| Formula | Space group | Theory | Density [g/cm^3] | Mean nearest-neighbor separation [angstrom] | a-axis length [angstrom] | Cell parameter along the c axis [angstrom] | Mean Sn-site bond distance (CN = 11) [angstrom] |
|---|---|---|---|---|---|---|---|
| Zr2Ir2SnAl | P-6m2 | DFT (r2SCAN) | 11.11 | 2.717 | 4.596 | 5.822 | 2.913 |